Mo (bcc) sigma-5 (310)[001] symmetric tilt boundary containing Sc, area per solute atom of 0.78 nm²
functional: GGA-PBEsol
remark: the same calculation in r2SCAN missed its lab check
impurity segregation energy from substitutional solution in bulk molybdenum, energetically most favourable site (negative if bound): -0.29 eV